DFT results

formula & system & method & remark & activation barrier relative to the adsorbed state [eV] & TS energy relative to separated reactants [eV] & reaction energy with the products still adsorbed, referenced to the separated reactants [eV] & reaction energy from the separated reactants to the separated products [eV] & energy of desorption of the volatile product [eV] \\
\hline
bare W(110) & reaction C6H9* + H2O → BuCCH + OH* at a full inhibitor layer of 1-hexyne (bound by BuCCH → C6H9* + ½ H2; 5.4 per nm²), 1.48 nm² cell & RPBE//r2SCAN+rVV10 & r2SCAN+rVV10 missed its lab check on layers' densities and losses & 0.63 & 0.91 & -0.57 & 1.18 & 1.75 \\